{"compound": "CuC4N2H4Cl2", "system": "neutral C-on-N antisite in a sheet, 26-atom cell", "method": "HSE12", "CBM depth below vacuum [eV]": 4.4}
{"compound": "alpha-Zr2N2S", "system": "(11-20) surface, 7.2 Å film", "method": "WC", "CBM depth below vacuum [eV]": 3.3}
{"compound": "Ge5S2Se2Te", "space_group": "R3m", "system": "(11-20) surface, 7.8 Å film", "method": "PBEsol", "CBM depth below vacuum [eV]": 4.1}
{"compound": "MgSbSe2I", "space_group": "C2/m", "system": "(100) surface, 19.8 Å film", "method": "LDA", "CBM depth below vacuum [eV]": 4.7}
{"compound": "magnesium hafnium titanium nitride Mg3Hf2TiN6", "system": "film, in (100) orientation,, about 13 Å thick (on the ordered crystal's own axes), with Zn for the outermost Mg", "method": "HISS", "CBM depth below vacuum [eV]": 2.6}
{"compound": "ordered Cs0.75Na0.25Te", "space_group": "Immm", "system": "(010) surface, 12.9 Å film", "method": "r²SCAN+D3(BJ)", "CBM depth below vacuum [eV]": 2.8}
{"compound": "ordered Hg0.25Zn0.75S0.25Te0.75", "space_group": "P3m1", "system": "(11-20) surface, 6.4 Å film", "method": "PBEsol", "CBM depth below vacuum [eV]": 3.7}
{"compound": "RbICl", "space_group": "P-1", "system": "(100) surface, 4.6 Å film", "method": "PBEsol", "CBM depth below vacuum [eV]": 3.4}
{"compound": "SrPb2Te3", "space_group": "P-3m1", "system": "(11-20) surface, 11.5 Å film", "method": "r²SCAN", "CBM depth below vacuum [eV]": 3.4}
{"compound": "indium tin bromide InSnBr3", "space_group": "R-3", "system": "(10-10) surface, 8.9 Å film", "method": "r²SCAN", "CBM depth below vacuum [eV]": 3.0}
{"compound": "Sc2Te3", "space_group": "R-3c", "system": "(0001) surface, 9.9 Å film", "method": "PBEsol", "CBM depth below vacuum [eV]": 4.8}
{"compound": "calcium copper sulfide CaCu2S2", "space_group": "P-3m1", "system": "(11-20) surface, 7.7 Å film", "method": "r²SCAN", "CBM depth below vacuum [eV]": 2.4}
{"compound": "GeTe2", "space_group": "I-42d", "system": "(110) surface, 8.2 Å film", "method": "HSEsol+SOC", "CBM depth below vacuum [eV]": 4.2}
{"compound": "Cu2InAlTe4", "space_group": "I-42m", "system": "(100) surface, 12.2 Å film", "method": "HISS", "CBM depth below vacuum [eV]": 3.6}
{"compound": "TlSe-type TlInTe2", "system": "(101) surface, 10.8 Å film", "method": "LDA", "CBM depth below vacuum [eV]": 4.4}
{"compound": "NaAcTe2", "system": "(11-20) film, about 9 Å thick ({110} on the underlying cubic axes), with Bi for the outermost Ac", "method": "HSE06", "CBM depth below vacuum [eV]": 3.7}